Computed values

| formula | space group | system | theory | remark | ΔE_f [eV] |
|---|---|---|---|---|---|
| Mg2Zn5Te7 | Imm2 | neutral Zn vacancy (site 2 of 3), 28-atom cell, from the pure elements | PET-OMat-S+D3(BJ) (machine-learned potential) | - | 2.13 |
| Sc3Si5 | P31m | neutral Si-on-Sc antisite, 24-atom cell, Sc-rich | HSE06 | doubtful: it includes the strain energy of another functional's geometry | 4.81 |
| Ge1 La2 Pt4 Si3 | P-4m2 | neutral N interstitial defect, 30-atom cell, from the pure elements | optB88-vdW | doubtful: it includes the strain energy of another functional's geometry | 0.55 |
| K3 Si1 Te3 | C2/m | neutral Si monovacancy, 28-atom cell, from the pure elements | WC | doubtful: it includes the strain energy of another functional's geometry | 2.70 |
| C6 Hf2 Ta3 V1 | C2/m | neutral C monovacancy (next to 3 Hf and 3 Ta), 36-atom cell, from the pure elements | PET-OMAD-S (machine-learned potential) | - | 1.12 |
| YSc3Al2N6 | P2/m | neutral Y-on-Sc antisite (site 2 of 2), 24-atom cell, from the pure elements | PBEsol | doubtful: a reported test of magnetic order or of stability may not show what is said of it | 0.66 |
| S1 Se3 Zn4 | Cm | neutral S monovacancy, 32-atom cell, from the pure elements | HSE06 | - | 3.95 |
| As2 Ga1 In3 P2 | P-4m2 | neutral Ga antisite on the As site (site 3 of 3), 32-atom cell, from the pure elements | PBEsol+D3(BJ) | doubtful: it includes the strain energy of another functional's geometry | 1.73 |
| SnGe2SiO8 | Cmmm | neutral Ge vacancy, 24-atom cell, from the pure elements | r²SCAN | - | 11.57 |
| BeHg3Zn2Te6 | Cm | neutral Zn vacancy (site 1 of 2), 36-atom cell, from the pure elements | PBEsol | - | 1.70 |
| Ca1 F6 Si1 | R-3 | neutral Si monovacancy, 32-atom cell, from the pure elements | HSE06 | doubtful: it includes the strain energy of another functional's geometry | 20.87 |
| Hf1 Ta3 V8 | P3m1 | neutral vanadium antisite on the Ta site (next to 1 Hf, 3 Ta and 12 V), 36-atom cell, from the pure elements | r2SCAN+SOC | doubtful: it includes the strain energy of another functional's geometry | 0.82 |